{"compound": "NiCo2Fe", "space_group": "R3m, rhombohedral", "system": "(11-20)-oriented surface, 7.4-Å-thick slab", "method": "DFT-r2SCAN", "net moment [μB/atom]": 1.87}
{"compound": "HfTiGa2", "space_group": "P4/mmm", "system": "Mo substituting for Hf, 1 in 8", "method": "DFT-r2SCAN", "substitution energy [eV]": 0.70}
{"compound": "ZnV7", "space_group": "R-3m, rhombohedral", "method": "DFT-HSE06", "density of states within about 0.4 eV of the Fermi level [states/eV per atom]": 0.786}
{"compound": "CrPd2Au", "space_group": "P4/mmm", "method": "HISS", "volume [Å³/atom]": 15.8}
{"compound": "MnGaIn", "space_group": "Amm2", "method": "DFT-r2SCAN", "density of states within about 0.4 eV of the Fermi level [states/eV per atom]": 0.492, "spin polarisation near the Fermi level [%]": -21.15, "largest spin moment on one atom [μB]": 3.502}
{"compound": "ordered Hg0.5Zn0.5S", "space_group": "Pm, monoclinic", "system": "neutral sulfur vacancy (VS) (site 2 of 6), 24-atom host supercell", "method": "r2SCANh", "calculated widest gap near the Fermi level [eV]": 1.269, "calculated gap between filled and empty levels [eV]": 1.269}
{"compound": "NbAgGa2", "space_group": "P4/mmm", "system": "Ge substituting for Ga, 1 in 16", "method": "SOGGA", "remark": "doubtful: it includes the strain energy of another functional's geometry", "substitution energy [eV]": 0.37}
{"compound": "AlIn3N3P", "space_group": "P3m1, trigonal", "system": "(11-20)-oriented surface, 5.3-Å-thick slab", "method": "vdW-DF2", "calculated band gap [eV]": 0.51}